Compound & Symmetry & System & Method & E$_{form}$ [eV] \\
\hline
NiPtTi$_6$Si$_8$ & Pm, no. 6 & neutral antisite nickel on the silicon sublattice ($\mathrm{Ni_{Si}}$) (site 7 of 8), 32-atom supercell, referenced to the pure elements & r2SCAN+rVV10 & -0.11 \\